| Compound | Space group | System | Functional | Remark | Top optical phonon [cm-1] |
|---|---|---|---|---|---|
| Mg2HgZn2O5 | R3m | at 3 GPa | r2SCAN meta-GGA | without LO-TO splitting | 637 |
| tetragonal HfTiZnIn | P4mm, No. 99 | - | PET-OMAD-S (machine-learned potential) | without LO-TO splitting | 232 |
| monoclinic SrPtAs2 | P2/m, No. 10 | - | HISS | without LO-TO splitting | 243 |
| gamma′-Ni3Al | Pm-3m, No. 221 | ε_biax = +1.6% in the (001) plane | MACE-MPA-0 (machine-learned potential) | without LO-TO splitting | 303 |